Relaxed structures from a DFT study of interstitial H near the interface of Si3N4 on GaN(1-100)

They can include metastable forms and reference structures, such as a clean host or a free molecule. Learned potentials proposed many of the starting structures, and made any amorphous part.

A periodic cell (Ga80H19N150Si50, charge +1), relaxed in r2SCAN:
299
Lattice="12.7344 0 0 0 10.3688 0 -0.7444 -0.0573 24.4299" pbc="T T T"
H 7.736 9.917 0.002
Ga 10.941 2.439 0.531
Ga 7.797 2.598 0.46
N 4.553 4.478 0.541
Ga 4.656 2.47 0.554
N 1.423 9.598 0.608
Ga 1.453 2.517 0.665
N 1.297 4.56 0.693
N 7.691 4.605 0.705
N 10.844 9.682 0.694
N 10.829 4.454 0.755
N 4.74 9.716 0.821
Ga 1.272 7.679 0.91
Ga 10.839 7.717 0.936
Ga 4.551 7.756 0.944
Ga 7.721 7.714 0.974
N 7.776 9.652 0.984
N 9.336 1.947 1.541
Ga 12.538 10.326 1.527
N 3.08 1.928 1.615
N 12.539 1.912 1.557
N 6.248 1.978 1.551
Ga 2.94 5.142 1.594
Ga 3.02 10.334 1.637
Ga 9.363 0.009 1.747
Ga 6.112 5.141 1.702
Ga 12.444 5.137 1.7
Ga 6.226 0.041 1.798
Ga 9.284 5.134 1.75
N 2.913 7.091 1.755
N 6.104 7.074 1.841
N 9.285 7.071 1.881
N 12.416 7.094 1.852
Ga 12.518 2.538 3.442
N 2.967 4.513 3.445
N 12.526 9.714 3.421
Ga 3.011 2.562 3.469
Ga 6.179 2.568 3.462
Ga 9.34 2.555 3.451
N 6.126 4.505 3.51
N 12.492 4.487 3.514
N 2.977 9.697 3.465
N 9.305 4.492 3.552
Ga 2.934 7.734 3.578
Ga 6.128 7.75 3.633
Ga 12.477 7.756 3.625
N 6.162 9.713 3.583
N 9.356 9.71 3.556
Ga 9.313 7.748 3.655
N 1.394 1.927 4.372
N 4.59 1.93 4.406
N 7.757 1.929 4.403
N 10.934 1.922 4.391
Ga 1.366 5.14 4.415
Ga 4.532 5.154 4.438
Ga 1.374 10.343 4.385
Ga 4.548 10.348 4.445
Ga 10.963 10.342 4.43
Ga 10.911 5.139 4.468
Ga 7.718 5.152 4.47
N 1.351 7.096 4.483
N 4.522 7.106 4.495
N 7.711 7.101 4.529
N 10.902 7.094 4.535
Ga 7.763 10.35 4.475
Ga 1.383 2.557 6.243
N 1.375 9.698 6.226
Ga 4.572 2.569 6.267
Ga 7.747 2.564 6.272
Ga 10.933 2.551 6.262
N 1.379 4.508 6.256
N 4.55 4.519 6.271
N 7.721 4.51 6.292
N 10.911 4.499 6.297
Ga 1.361 7.739 6.309
Ga 7.72 7.746 6.348
Ga 10.906 7.736 6.349
Ga 4.538 7.751 6.324
N 4.542 9.706 6.266
N 7.75 9.7 6.283
N 10.952 9.694 6.263
Ga 6.146 -0.017 7.167
N -0.2 1.914 7.186
N 2.973 1.931 7.182
N 6.155 1.937 7.207
N 9.342 1.919 7.19
Ga -0.216 5.133 7.199
Ga 9.312 5.138 7.228
Ga 2.963 5.153 7.208
Ga 6.136 5.158 7.226
N 2.948 7.105 7.222
N 6.124 7.111 7.243
N 9.305 7.091 7.245
N 12.509 7.087 7.219
Ga -0.195 10.329 7.191
Ga 2.948 10.345 7.179
Ga 9.353 10.334 7.174
Ga -0.193 2.532 9.05
Ga 9.343 2.549 9.049
Ga 2.981 2.581 9.034
N -0.211 4.483 9.031
Ga -0.244 7.722 9.044
Ga 2.95 7.754 9.047
N -0.182 9.678 9.023
N 2.958 9.709 9.008
N 6.149 9.722 8.974
N 9.343 9.677 8.981
Ga 6.161 2.59 9.067
N 2.982 4.529 9.051
N 6.143 4.533 9.06
N 9.291 4.496 9.063
Ga 9.284 7.723 9.079
Ga 6.13 7.768 9.076
Ga 4.564 0.031 9.87
Ga 7.754 -0.02 9.871
Ga 10.91 5.092 9.947
N 10.89 7.044 9.936
N 1.35 7.089 9.944
Ga 10.934 10.286 9.907
N 1.417 1.906 9.989
N 7.759 1.943 9.994
N 10.946 1.872 9.965
N 4.553 1.99 10.006
Ga 1.376 5.13 9.961
Ga 4.574 5.174 10.014
Ga 7.708 5.154 10.041
N 4.531 7.125 9.98
N 7.691 7.104 10.035
Ga 1.395 10.321 9.993
N 7.756 9.684 11.637
N 4.612 9.779 11.642
Ga 1.293 7.734 11.747
N 10.946 9.584 11.687
Ga 1.457 2.524 11.832
Ga 10.973 2.456 11.821
N 10.9 4.398 11.75
N 1.404 4.468 11.783
Ga 10.831 7.643 11.758
Ga 4.485 7.821 11.779
Ga 7.798 2.597 11.856
Ga 4.564 2.673 11.87
N 7.657 4.549 11.902
N 4.606 4.62 11.882
Ga 7.648 7.761 11.892
N 1.43 9.691 11.854
Ga 6.224 0.052 12.54
N 6.172 1.972 12.646
N -0.303 6.962 12.633
Ga 9.358 10.146 12.615
N -0.097 1.85 12.749
Ga -0.237 4.962 12.704
N 2.852 7.105 12.705
Ga -0.232 10.245 12.748
N 9.382 1.736 12.786
Ga 9.332 4.962 12.782
Ga 2.94 5.171 12.761
N 9.268 6.944 12.764
Ga 3.136 10.336 12.764
N 5.998 7.373 12.935
N 3.032 1.93 12.979
Ga 6.12 5.302 13.036
H 6.165 2.149 13.653
N 3.838 9.176 14.149
H 11.961 9.891 14.136
Si 2.667 7.99 14.226
N 8.966 9.208 14.208
N -0.31 4.045 14.347
Si -0.3 7.423 14.299
N 9.298 3.887 14.367
N 3.161 4.353 14.416
Si 9.278 7.551 14.439
Si 5.452 8.563 14.353
N 6.368 9.98 14.37
Si 9.58 2.197 14.503
Si -0.109 2.383 14.454
Si 2.909 2.666 14.644
N 1.053 8.456 14.617
N 6.019 5.003 14.99
N 10.88 7.516 14.964
N 11.165 1.782 15.128
Si 7.874 10.049 15.181
N 1.399 2.148 15.397
N 0.283 6.291 15.426
H 11.167 0.852 15.534
Si 4.474 4.431 15.518
N 8.426 6.331 15.494
N 8.577 1.24 15.624
N 2.873 7.152 15.688
N 4.269 2.659 15.808
Si 9.178 4.691 15.849
Si -0.361 4.824 15.845
N 5.577 7.583 15.754
H 10.933 7.286 15.95
Si 6.764 6.314 16.026
Si 1.272 7.448 16.092
H 7.327 3.52 16.422
N 10.776 4.848 16.514
N 7.689 9.053 16.545
Si 4.194 7.125 16.681
H 6.715 8.8 16.682
N 2.22 0.117 16.908
N 8.239 3.573 16.877
N 4.264 5.38 16.983
Si 1.608 1.767 17.136
H 1.587 4.87 17.105
N 0.649 4.501 17.229
Si 8.644 1.898 17.285
Si 4.419 2.245 17.466
N 0.794 8.026 17.574
H 9.907 9.776 17.576
Si 1.025 9.726 17.849
N 6.613 6.266 17.901
Si 8.534 9.472 17.943
N 12.036 9.953 17.941
N 4.775 0.603 18.023
Si 10.858 5.344 18.119
N 3.839 8.111 18.074
Si 3.423 9.846 18.096
N 2.846 2.517 18.15
Si 5.372 5.1 18.243
N 7.74 0.676 18.302
N 0.235 2.007 18.286
N 10.094 2.127 18.273
N 5.604 3.296 18.25
N 10.892 7.039 18.292
Si 12.07 8.212 18.457
Si 11.487 1.056 18.698
Si 0.372 3.717 18.724
H 2.326 6.202 18.806
Si 6.209 0.277 18.997
N 9.328 5.134 18.976
N 8.46 8.089 18.971
N 11.578 4.231 19.249
Si 6.859 7.517 19.271
N 2.071 9.851 19.256
Si 9.96 3.526 19.409
Si 9.532 6.844 19.385
Si 3.406 6.994 19.382
N 6.042 9.014 19.403
N 4.745 5.855 19.697
Si 5.784 2.793 19.912
Si 2.766 2.912 19.855
N 1.591 4.211 19.901
H 7.511 4.353 19.885
N -0.173 8.348 20.076
H 5.284 8.931 20.075
N 11.027 0.453 20.353
N 6.013 1.182 20.486
N 4.307 3.285 20.547
Si 1.457 8.881 20.511
H 1.992 0.877 20.594
N 6.958 3.851 20.587
N 2.801 7.804 20.795
N 9.447 2.831 20.932
H 12.078 3.316 20.942
N 2.129 1.799 20.992
N 9.968 6.883 21.007
N 6.86 7.228 21.005
Si 4.776 4.835 21.117
H 10.678 6.173 21.208
Si 11.855 9.504 21.156
H 7.029 6.273 21.288
Si 1.747 4.989 21.453
Si 10.604 1.698 21.555
N -0.645 2.513 21.564
N 0.686 9.795 21.781
Si 8.025 3.242 21.872
N 3.347 5.276 21.886
Si 0.95 2.297 22.146
Si 5.947 0.985 22.228
N 1.139 6.376 22.356
Si 9.786 7.821 22.388
Si 6.946 8.257 22.446
H 3.609 1.591 22.48
H 11.557 3.874 22.471
Si 2.629 7.392 22.483
N 10.98 9.056 22.535
N 1.248 3.893 22.64
N 8.511 9.031 22.643
N 5.576 4.846 22.694
N 5.739 9.615 22.689
N 7.104 2.096 22.899
N 8.445 4.6 22.863
N 11.455 4.82 22.864
N 2.667 9.151 23.082
N 4.319 1.282 23.173
N 10.126 1.317 23.196
Si 0.334 5.166 23.424
Si 4.081 5.301 23.447
Si 9.834 10.016 23.393
Si 1.198 10.061 23.372
Si 6.993 5.332 23.532
Si 4.152 9.865 23.499
N 1.033 1.375 23.565
Si 9.958 5.149 23.583
N 9.896 6.813 23.733
N 3.758 6.936 23.692
N 6.891 7.031 23.655
H 0.026 6.788 24.095

A periodic cell (Ga80H19N150Si50, charge +1), relaxed in r2SCAN:
299
Lattice="12.7344 0 0 0 10.3688 0 -0.7444 -0.0573 24.4299" pbc="T T T"
Ga 4.681 2.414 0.454
Ga 10.943 2.437 0.536
Ga 7.786 2.586 0.459
N 4.554 4.459 0.531
N 1.422 9.597 0.604
Ga 1.466 2.512 0.656
N 1.293 4.556 0.692
N 7.691 4.601 0.703
N 10.839 9.685 0.693
N 10.829 4.452 0.754
N 4.73 9.686 0.843
Ga 1.274 7.678 0.915
Ga 4.554 7.746 0.944
Ga 10.833 7.719 0.937
Ga 7.713 7.71 0.969
N 7.767 9.648 0.98
N 9.339 1.944 1.541
Ga 12.537 10.325 1.523
N 3.092 1.921 1.594
N 12.546 1.91 1.551
N 6.25 1.982 1.572
Ga 2.949 5.124 1.584
Ga 3.029 10.331 1.64
Ga 9.352 0.006 1.743
Ga 6.104 5.121 1.696
Ga 9.277 5.131 1.749
Ga 12.444 5.135 1.701
Ga 6.216 0.046 1.795
N 2.91 7.077 1.751
N 6.103 7.057 1.841
N 9.281 7.069 1.879
N 12.414 7.094 1.85
Ga 12.522 2.534 3.437
Ga 3.02 2.553 3.446
Ga 9.338 2.551 3.449
N 2.967 4.506 3.441
N 12.525 9.712 3.419
Ga 6.179 2.564 3.456
N 6.126 4.502 3.513
N 12.491 4.485 3.514
N 2.974 9.691 3.469
N 9.304 4.489 3.552
Ga 2.934 7.728 3.572
Ga 6.128 7.745 3.626
Ga 12.476 7.754 3.624
N 6.163 9.707 3.584
N 9.353 9.708 3.555
Ga 9.309 7.746 3.652
N 1.399 1.925 4.366
N 4.589 1.925 4.407
N 7.758 1.927 4.409
N 10.936 1.921 4.39
Ga 1.369 5.135 4.408
Ga 4.532 5.149 4.433
Ga 1.374 10.342 4.382
Ga 4.549 10.344 4.442
Ga 10.961 10.341 4.425
Ga 7.714 5.149 4.467
Ga 10.909 5.137 4.465
N 1.35 7.092 4.482
N 4.52 7.102 4.494
N 7.71 7.099 4.53
N 10.9 7.092 4.534
Ga 7.76 10.348 4.473
Ga 1.385 2.555 6.235
N 1.373 9.697 6.226
Ga 4.571 2.567 6.26
Ga 7.747 2.563 6.269
Ga 10.933 2.55 6.258
N 1.379 4.507 6.255
N 4.549 4.517 6.271
N 7.72 4.509 6.294
N 10.91 4.499 6.297
Ga 1.361 7.738 6.305
Ga 4.537 7.749 6.32
Ga 7.719 7.746 6.346
Ga 10.905 7.736 6.346
N 4.541 9.704 6.268
N 7.749 9.699 6.285
N 10.95 9.694 6.263
Ga 6.145 -0.017 7.165
N -0.199 1.914 7.185
N 2.972 1.931 7.183
N 6.154 1.937 7.207
N 9.344 1.919 7.192
Ga -0.216 5.132 7.195
Ga 9.311 5.139 7.225
Ga 2.962 5.152 7.204
Ga 6.134 5.157 7.222
N 2.947 7.105 7.223
N 6.123 7.111 7.245
N 9.305 7.091 7.248
N 12.508 7.088 7.221
Ga -0.196 10.33 7.187
Ga 2.947 10.345 7.176
Ga 9.352 10.335 7.172
Ga -0.193 2.534 9.044
Ga 2.98 2.582 9.029
Ga 9.343 2.552 9.046
N -0.212 4.485 9.031
Ga -0.245 7.725 9.043
Ga 2.948 7.756 9.045
N -0.184 9.68 9.025
N 2.956 9.711 9.01
N 6.147 9.724 8.976
N 9.342 9.679 8.984
Ga 6.16 2.592 9.062
N 2.982 4.531 9.051
N 6.141 4.534 9.061
N 9.291 4.499 9.065
Ga 9.284 7.725 9.079
Ga 6.129 7.769 9.073
Ga 4.563 0.033 9.87
Ga 7.753 -0.017 9.869
Ga 10.909 5.095 9.945
N 10.891 7.048 9.943
N 1.348 7.093 9.949
Ga 10.933 10.289 9.905
N 1.417 1.908 9.989
N 7.759 1.945 9.995
N 10.946 1.875 9.966
N 4.552 1.992 10.007
Ga 1.376 5.133 9.957
Ga 4.573 5.176 10.011
Ga 7.706 5.156 10.038
N 4.529 7.127 9.983
N 7.69 7.107 10.038
Ga 1.394 10.323 9.99
N 7.753 9.688 11.638
N 4.609 9.781 11.646
Ga 1.291 7.739 11.749
N 10.945 9.589 11.689
Ga 1.456 2.53 11.826
Ga 10.971 2.462 11.817
N 10.9 4.405 11.753
N 1.404 4.475 11.784
Ga 10.833 7.647 11.763
Ga 4.484 7.824 11.777
Ga 7.796 2.601 11.852
Ga 4.566 2.678 11.864
N 4.604 4.625 11.883
N 7.656 4.554 11.904
Ga 7.646 7.765 11.89
N 1.429 9.695 11.858
Ga 6.223 0.056 12.54
N 6.171 1.976 12.646
Ga 9.355 10.152 12.613
N -0.098 1.858 12.747
Ga -0.238 4.97 12.702
N -0.301 6.97 12.654
N 2.848 7.112 12.713
Ga -0.235 10.253 12.742
Ga 3.134 -0.028 12.763
N 9.381 1.741 12.786
Ga 9.33 4.968 12.78
Ga 2.939 5.176 12.76
N 9.268 6.95 12.768
N 5.995 7.38 12.941
N 3.033 1.935 12.977
Ga 6.12 5.307 13.035
H 6.164 2.155 13.653
H 11.975 9.897 14.137
Si 2.663 7.995 14.232
N 3.831 9.185 14.163
N 8.963 9.215 14.208
N -0.295 4.056 14.349
Si -0.306 7.432 14.32
Si -0.108 2.391 14.447
N 9.297 3.893 14.366
N 3.159 4.359 14.418
Si 9.274 7.558 14.44
Si 5.449 8.57 14.355
N 6.364 9.986 14.373
Si 9.579 2.203 14.501
Si 2.915 2.67 14.635
N 1.052 8.461 14.647
N 6.017 5.013 14.992
N 10.872 7.528 14.977
N 11.167 1.793 15.127
Si 7.872 10.056 15.181
N 1.404 2.143 15.39
H 11.168 0.858 15.522
Si 4.474 4.437 15.518
N 0.263 6.307 15.47
N 8.424 6.336 15.496
N 8.578 1.245 15.626
N 2.874 7.147 15.691
N 4.273 2.663 15.802
Si 9.175 4.694 15.847
N 5.572 7.592 15.762
Si -0.363 4.822 15.851
Si 6.764 6.322 16.029
H 10.917 7.286 15.959
Si 1.28 7.447 16.109
H 7.326 3.524 16.438
N 10.774 4.846 16.512
N 7.686 9.061 16.546
Si 4.194 7.12 16.683
H 6.711 8.814 16.686
N 2.231 0.132 16.932
N 8.244 3.577 16.881
N 4.263 5.38 16.991
Si 1.612 1.802 17.127
H 1.596 4.835 17.095
N 0.659 4.464 17.22
Si 8.646 1.9 17.289
Si 4.434 2.257 17.46
N 0.839 8.041 17.613
H 9.905 9.783 17.567
Si 1.001 9.743 17.807
N 6.611 6.273 17.899
Si 8.534 9.478 17.942
N 12.033 9.95 17.937
N 4.791 0.607 18.016
N 2.856 2.525 18.145
Si 10.849 5.345 18.114
N 3.806 8.12 18.078
Si 3.473 9.846 18.051
N 5.62 3.298 18.242
Si 5.38 5.1 18.247
N 7.743 0.68 18.309
N 0.249 1.988 18.302
N 10.1 2.129 18.277
N 10.901 7.041 18.284
Si 12.078 8.206 18.464
Si 11.479 1.055 18.708
Si 0.366 3.71 18.73
H 2.338 6.19 18.808
Si 6.221 0.281 19.031
N 9.328 5.141 18.977
N 8.467 8.091 18.962
N 11.577 4.239 19.237
Si 6.867 7.519 19.274
N 2.057 9.908 19.305
Si 9.963 3.531 19.417
Si 9.537 6.85 19.388
Si 3.413 6.981 19.396
N 6.032 9.009 19.4
N 4.752 5.855 19.701
H 1.986 0.491 19.76
Si 5.801 2.783 19.911
Si 2.782 2.939 19.85
N 1.577 4.193 19.907
H 7.52 4.356 19.89
N -0.179 8.339 20.081
H 5.354 8.941 20.155
N 11.024 0.436 20.352
N 6 1.181 20.502
N 4.32 3.289 20.518
N 6.969 3.845 20.585
Si 1.426 8.838 20.566
N 2.791 7.8 20.791
N 9.461 2.838 20.936
N 2.157 1.783 20.972
H 12.068 3.384 20.986
N 9.977 6.892 21.007
N 6.878 7.221 20.998
Si 4.784 4.826 21.123
H 10.678 6.174 21.215
Si 11.839 9.493 21.17
H 7.079 6.271 21.278
H 2.928 1.378 21.51
Si 10.62 1.702 21.548
N -0.613 2.501 21.479
Si 1.743 4.99 21.466
N 0.672 9.771 21.796
Si 8.027 3.233 21.883
N 3.345 5.238 21.882
Si 0.958 2.308 22.131
Si 5.884 1.007 22.295
N 1.146 6.39 22.356
Si 9.775 7.82 22.395
Si 6.933 8.262 22.444
H 11.545 3.874 22.494
Si 2.631 7.42 22.509
N 10.975 9.048 22.545
N 1.21 3.906 22.641
N 8.509 9.031 22.641
N 5.577 4.846 22.69
N 5.732 9.582 22.656
N 7.115 2.099 22.902
N 8.444 4.604 22.857
N 11.444 4.825 22.855
N 2.681 9.166 23.08
N 10.15 1.318 23.187
N 4.406 1.253 23.276
Si 0.321 5.183 23.433
Si 4.074 5.284 23.446
Si 9.828 10.019 23.392
Si 1.21 10.064 23.378
N 1.03 1.378 23.539
Si 6.991 5.331 23.532
Si 4.174 9.913 23.52
Si 9.947 5.148 23.587
N 6.893 7.028 23.649
N 9.896 6.811 23.735
N 3.753 6.921 23.69
H 0.003 6.767 24.107
H 6.972 9.853 24.426

A periodic cell (Ga80H19N150Si50, net moment 1 μB), relaxed in r2SCAN:
299
Lattice="12.7344 0 0 0 10.3688 0 -0.7444 -0.0573 24.4299" pbc="T T T"
H 7.71 9.906 0
Ga 4.677 2.416 0.449
Ga 10.931 2.425 0.539
Ga 7.778 2.584 0.455
N 4.547 4.461 0.529
N 1.416 9.599 0.618
Ga 1.458 2.519 0.664
N 1.285 4.563 0.689
N 7.682 4.599 0.706
N 10.833 9.673 0.719
N 10.819 4.44 0.761
Ga 1.266 7.678 0.91
Ga 4.545 7.741 0.929
Ga 10.827 7.71 0.949
N 4.727 9.682 0.852
Ga 7.706 7.707 0.968
N 7.762 9.645 0.985
Ga 12.533 10.324 1.529
N 3.089 1.923 1.601
N 9.328 1.941 1.553
N 12.538 1.909 1.562
N 6.245 1.983 1.579
Ga 2.942 5.127 1.576
Ga 3.024 10.332 1.639
Ga 9.345 0.005 1.75
Ga 6.093 5.12 1.69
Ga 9.268 5.127 1.748
Ga 12.438 5.13 1.697
Ga 6.211 0.048 1.795
N 2.904 7.078 1.752
N 6.093 7.056 1.839
N 9.27 7.065 1.889
N 12.411 7.088 1.855
Ga 12.518 2.534 3.439
Ga 3.02 2.555 3.446
Ga 9.334 2.551 3.45
N 2.965 4.508 3.441
N 12.524 9.711 3.429
Ga 6.177 2.566 3.455
N 6.123 4.504 3.514
N 12.489 4.485 3.517
N 2.974 9.693 3.473
N 9.301 4.489 3.556
Ga 2.933 7.73 3.568
Ga 6.123 7.746 3.621
Ga 12.475 7.753 3.625
N 6.162 9.708 3.588
N 9.35 9.707 3.563
Ga 9.305 7.746 3.655
N 1.398 1.927 4.37
N 4.589 1.927 4.411
N 7.756 1.928 4.414
N 10.933 1.921 4.395
Ga 1.369 5.136 4.405
Ga 4.53 5.152 4.431
Ga 1.375 10.344 4.383
Ga 4.549 10.346 4.442
Ga 10.96 10.342 4.428
Ga 10.907 5.138 4.464
Ga 7.711 5.15 4.465
N 1.35 7.093 4.484
N 4.518 7.104 4.495
N 7.704 7.1 4.532
N 10.898 7.093 4.536
Ga 7.757 10.35 4.475
Ga 1.387 2.558 6.234
N 1.377 9.7 6.229
Ga 4.574 2.57 6.26
Ga 7.75 2.566 6.27
Ga 10.935 2.552 6.259
N 1.382 4.51 6.255
N 4.553 4.52 6.271
N 7.723 4.512 6.294
N 10.913 4.501 6.298
Ga 1.364 7.741 6.304
Ga 7.719 7.748 6.344
Ga 10.907 7.738 6.346
Ga 4.54 7.752 6.318
N 4.545 9.707 6.27
N 7.752 9.701 6.287
N 10.953 9.695 6.266
Ga 6.149 -0.014 7.165
N -0.196 1.917 7.185
N 2.976 1.934 7.182
N 6.158 1.94 7.208
N 9.346 1.922 7.194
Ga -0.213 5.135 7.195
Ga 9.313 5.141 7.226
Ga 2.966 5.155 7.203
Ga 6.138 5.16 7.222
N 2.951 7.108 7.222
N 6.125 7.113 7.245
N 9.306 7.093 7.246
N 12.511 7.09 7.219
Ga -0.192 10.332 7.188
Ga 2.952 10.348 7.176
Ga 9.354 10.337 7.174
Ga -0.187 2.538 9.046
Ga 2.988 2.587 9.028
Ga 9.35 2.554 9.049
N -0.204 4.488 9.031
N 2.99 4.535 9.049
Ga -0.238 7.727 9.042
Ga 2.957 7.759 9.043
N -0.177 9.683 9.024
N 2.966 9.714 9.008
N 6.157 9.726 8.975
N 9.348 9.681 8.983
Ga 6.171 2.595 9.063
N 6.152 4.538 9.059
N 9.298 4.501 9.064
Ga 9.288 7.728 9.076
Ga 6.137 7.772 9.074
Ga 4.573 0.036 9.868
Ga 7.761 -0.015 9.873
Ga 10.916 5.097 9.947
N 10.895 7.049 9.934
N 1.357 7.096 9.941
Ga 10.939 10.293 9.907
N 1.425 1.913 9.984
N 7.767 1.948 9.997
N 10.953 1.878 9.966
N 4.562 1.995 10
Ga 1.384 5.137 9.958
Ga 4.583 5.181 10.01
Ga 7.716 5.158 10.043
N 4.538 7.132 9.979
N 7.698 7.109 10.038
Ga 1.402 10.328 9.989
N 7.767 9.69 11.64
N 4.627 9.785 11.639
Ga 1.305 7.744 11.743
N 10.953 9.591 11.686
Ga 1.47 2.532 11.825
Ga 10.984 2.463 11.823
N 10.911 4.405 11.752
N 1.417 4.477 11.781
Ga 10.837 7.65 11.755
Ga 4.499 7.828 11.779
N 1.441 9.7 11.85
Ga 7.812 2.601 11.861
Ga 4.582 2.681 11.858
N 4.622 4.628 11.876
N 7.671 4.553 11.905
Ga 7.659 7.766 11.896
Ga 6.236 0.057 12.547
N 6.184 1.978 12.646
N -0.295 6.975 12.621
Ga 9.368 10.152 12.623
N -0.084 1.858 12.741
Ga -0.224 4.974 12.704
N 2.864 7.114 12.7
Ga -0.221 10.254 12.745
Ga 3.149 -0.026 12.758
N 9.395 1.741 12.793
Ga 9.344 4.965 12.79
Ga 2.956 5.181 12.755
N 9.279 6.948 12.768
N 6.011 7.379 12.936
N 3.055 1.938 12.955
Ga 6.134 5.309 13.042
H 6.171 2.159 13.652
N 3.853 9.183 14.143
H 11.965 9.897 14.129
Si 2.681 7.999 14.225
N 8.97 9.209 14.21
N -0.301 4.052 14.343
Si -0.288 7.445 14.285
Si -0.088 2.393 14.447
N 9.31 3.889 14.374
N 3.191 4.359 14.404
Si 9.289 7.553 14.445
Si 5.465 8.571 14.362
N 6.382 9.988 14.378
Si 9.599 2.198 14.516
Si 2.944 2.672 14.618
N 1.069 8.473 14.607
N 6.039 5.008 14.992
N 10.894 7.531 14.96
N 11.19 1.788 15.124
Si 7.89 10.054 15.195
N 1.437 2.152 15.352
N 0.302 6.302 15.387
Si 4.495 4.431 15.518
N 8.44 6.334 15.5
H 11.196 0.885 15.582
N 8.608 1.237 15.642
N 2.884 7.159 15.685
N 4.297 2.656 15.789
Si -0.349 4.848 15.835
N 5.583 7.584 15.755
Si 9.195 4.69 15.86
H 10.956 7.306 15.947
Si 6.777 6.32 16.037
Si 1.28 7.454 16.082
H 7.354 3.511 16.48
N 10.794 4.864 16.515
N 7.699 9.055 16.555
Si 4.201 7.121 16.688
H 6.721 8.824 16.701
N 2.243 0.106 16.882
N 8.284 3.564 16.898
N 4.271 5.376 16.981
Si 1.661 1.764 17.079
H 1.61 4.932 17.095
N 0.667 4.577 17.219
Si 8.689 1.886 17.319
Si 4.45 2.238 17.456
N 0.795 8.023 17.56
H 9.924 9.765 17.577
Si 1.045 9.723 17.835
N 6.618 6.261 17.901
N 4.802 0.595 18.018
Si 8.552 9.468 17.956
N 12.056 9.953 17.952
N 0.232 2.081 18.091
N 2.871 2.516 18.118
Si 10.87 5.348 18.128
N 3.849 8.1 18.08
Si 3.441 9.843 18.094
N 5.637 3.292 18.23
Si 5.376 5.094 18.249
N 7.761 0.67 18.317
N 10.134 2.116 18.316
N 10.907 7.043 18.306
Si 12.086 8.218 18.472
Si 0.391 3.743 18.682
Si 11.552 1.041 18.775
H 2.322 6.21 18.848
Si 6.227 0.274 19.027
N 9.348 5.134 18.992
N 8.471 8.078 18.97
N 11.6 4.232 19.242
N 2.088 9.852 19.23
Si 6.871 7.51 19.277
Si 9.983 3.523 19.43
Si 9.548 6.845 19.402
Si 3.413 7.001 19.409
N 6.052 9.005 19.408
N 4.746 5.843 19.705
H 0.104 1.161 19.815
Si 2.767 2.886 19.838
Si 5.803 2.77 19.899
N 1.583 4.171 19.891
H 7.512 4.354 19.893
N -0.157 8.354 20.087
H 5.335 8.932 20.126
N 10.884 0.352 20.422
N 6.022 1.175 20.506
N 4.315 3.255 20.495
Si 1.466 8.934 20.513
N 6.956 3.845 20.586
N 2.808 7.834 20.81
N 9.446 2.833 20.949
N 2.081 1.816 20.97
H 12.037 3.298 20.955
N 9.989 6.891 21.022
N 6.882 7.212 21.002
Si 4.768 4.79 21.112
H 10.699 6.182 21.227
Si 11.834 9.462 21.2
H 2.682 1.065 21.28
H 7.017 6.253 21.287
Si 1.734 4.973 21.45
N 12.061 2.473 21.546
Si 10.566 1.662 21.577
N 0.668 9.792 21.802
Si 8.014 3.235 21.88
N 3.333 5.188 21.879
Si 0.93 2.303 22.145
Si 5.88 1.008 22.294
N 1.143 6.382 22.347
Si 9.777 7.805 22.415
Si 6.929 8.258 22.442
H 11.529 3.885 22.467
Si 2.601 7.45 22.499
N 1.173 3.907 22.63
N 10.994 9.011 22.604
N 5.566 4.842 22.687
N 8.512 9.017 22.653
N 5.731 9.581 22.663
N 7.109 2.101 22.907
N 8.43 4.6 22.863
N 11.426 4.829 22.857
N 2.671 9.182 23.1
N 10.112 1.298 23.225
N 4.421 1.252 23.301
Si 0.307 5.185 23.416
Si 4.057 5.283 23.43
Si 9.828 9.994 23.414
Si 1.196 10.073 23.384
Si 6.976 5.328 23.53
Si 4.172 9.918 23.526
N 1.017 1.384 23.563
Si 9.932 5.137 23.591
N 3.723 6.916 23.676
N 6.876 7.026 23.652
N 9.868 6.796 23.758
H 0.004 6.791 24.091
